In experiments on AlN (P63mc), the formation enthalpy is -318 kJ/mol (298.15 K).
Q: What does DFT-r2SCAN give for B1 AlN?
A: The energy of formation is -1.5 eV/atom.

Task: estimate the PBE+D4 result for Ca₂NBr (#166) (under +2.25% of biaxial strain in the (0001) plane (on the ordered crystal's own axes)).
Answer: calculated widest gap near the Fermi level 2.397 eV and calculated gap between filled and empty levels 2.397 eV

Q: What does DFT-r2SCAN give for Si₅C₃ (#215)?
A: The volume is 13 Å³/atom.

Task: estimate the DFT-r2SCAN result for a neutral O monovacancy (V_O) (next to 1 Hf and 1 Zr) in Hf₃ZrO₈ (#111) (48-atom cell, from the pure elements).
Answer: defect formation energy 6.3 eV

Task: estimate the DFT-r2SCAN result for Ta3CN2 (Pmm2).
Answer: density of states within about 0.4 eV of the Fermi level 0.217 states/eV per atom

Q: What does DFT-PBE give for a Sn-for-Ge substitution (Sn_Ge) in a sheet of MgGeBr₆ (1 in 4)?
A: The electron affinity is 5.6 eV.

Q: What does DFT-PBEsol give for a Ti₂CO(101̄0) slab (#166) (4.3 Å film)?
A: The mean distance to the nearest neighbour is 1.979 Å, the distance between the film's outermost nuclei is 4.330 Å and the shortest distance between two atoms is 1.894 Å.

Q: What does DFT-PBEsol give for Ga₄AlPAs₄ (#119)?
A: The volume is 22 Å³/atom.

Q: What does DFT (LDA) give for TiMnGa2 (Pmmm) (remark: doubtful: it includes the strain energy of another functional's geometry)?
A: The energy of formation is -0.2 eV/atom.

Q: What does PET-OMat-S (machine-learned potential) give for a neutral Xe interstitial (Xeᵢ) in GeSi₇ (#156) (32-atom cell, Ge-rich)?
A: The defect formation energy is 7.1 eV.

When Fe0.5Ni0.5 (alloy, Fm-3m) is measured, the saturation moment per atom is 1.56 μB (single crystal, 300 K, disordered, volume magnetization).
Task: estimate the rVV10 result for L10 NiFe.
Answer: net moment 1.5 μB/atom

Q: What does DFT-r2SCAN give for a Hf-for-Ti substitution (Hf_Ti) in TiNiSi₂ (#47) (1 in 8)?
A: The density of states within about 0.4 eV of the Fermi level is 0.462 states/eV per atom.

Q: What does HSEsol give for the (100) surface of Sc4InN5 (C2/m) (13.8 Å film)?
A: The calculated band gap is 0.5 eV.

Task: estimate the HSE06@PBE result for the (10-10) surface of 2H-AuAlO2 (P63/mmc) (10.2 Å film).
Answer: calculated band gap 1.2 eV

Q: What does r2SCAN+D3(BJ) give for a 2D form of SnSTe (#156) (1 layer) (remark: doubtful: it includes the strain energy of another functional's geometry)?
A: The energy of formation is -0.2 eV/atom.

Task: estimate the vdW-DF result for a neutral Mo monovacancy (V_Mo) (next to 6 S) in WMo₂S₄Se₂ (#156) (36-atom cell, from the pure elements) (remark: doubtful: it includes the strain energy of another functional's geometry).
Answer: defect formation energy 6.0 eV